Computed values

| crystal | case | functional | remark | In 3d5/2 BE (vs. E_vac of the adsorbate-free surface, one-point calibration to experiment) [eV] |
|---|---|---|---|---|
| clean amorphous InGaZnO4 surface | surface In atom (bonded to 3 O; 1.3 Å below the adsorbate-free surface's top heavy atom) beside reacted Si2H6 (split into H3OSi (with O from the slab, with no bond to the surface) and SiH3 (on O)), areal coverage of 0.86 per square nanometer | PBEsol ΔSCF on r2SCAN+rVV10 geometries | its lab check passed, but had no case like this; one small patch, and a learned potential made the glass; its calibration, in a metal, may not carry over; other products may be lower | 450.03 |
| bare InP(110) | surface In atom (bonded to 3 P, and to O of the adsorbate; 0.5 Å below the adsorbate-free surface's top heavy atom) beside intact adsorbed MeOH, coverage 0.68 per nm² | PBEsol ΔSCF on r2SCAN+rVV10 geometries | its lab check passed, but had no case like this; its calibration, in a metal, may not carry over | 449.23 |